Within DFT (r2SCAN), substitutional Cl on the S site (Cl_{S}) in Ag1 S4 Zr2 (Fd3̄m, cubic) (1 out of 32) is found to have a substitutional energy of 0.24 eV.